DFT results

Task: estimate the r²SCAN result for the (101) surface of Sc2HfAlC in P4/mmm (ending in half a plane of ScHf over ScAlC).
Answer: work function Φ 3.55 eV

Q: What does r²SCAN give for the (100) surface of B2 ScCd in Pm-3m (ending in Sc over Cd)?
A: The work function Φ is 3.17 eV.

Q: What does r²SCAN give for Ca2Co6P5(001) surface in I4/mmm (terminated by P over 2 Co and P)?
A: The work function Φ is 5.01 eV.

Task: estimate the r²SCAN result for YTa2N4(130) surface in Cmcm (terminated by YN over 2 N).
Answer: work function Φ 2.41 eV

Q: What does r²SCAN give for CaIrGe3(101) surface in I4mm (terminated by Ca over Ge)?
A: The work function Φ is 2.80 eV.

Q: What does r²SCAN give for ZrMn4Al8(100) surface in I4/mmm (terminated by ZrAl4 over Al)?
A: The work function Φ is 4.33 eV.

Task: estimate the r²SCAN result for Li2Tm3Ge3(001) surface in Cmcm (terminated by Tm over Li).
Answer: work function Φ 3.14 eV

Q: What does r²SCAN give for Er5Mg24(211) surface in I-43m (terminated by 2 Mg over Er2Mg2)?
A: The work function Φ is 3.40 eV.

Task: estimate the r²SCAN result for Ba2YCu2CoO7(001) surface in Pmmm (terminated by Cu over 2 O).
Answer: work function Φ 5.59 eV

Q: What does r²SCAN give for SrRhGe3(101) surface in I4mm (terminated by Ge over Ge and Rh)?
A: The work function Φ is 4.65 eV.

Task: estimate the r²SCAN result for Mn3AuN(111) surface in Pm-3m (terminated by half a plane of N over Mn3Au).
Answer: work function Φ 4.60 eV

Q: What does r²SCAN give for HfNb3O6(21-34) surface in R-3 (terminated by HfNb3O6 over HfNb3O6)?
A: The work function Φ is 2.94 eV.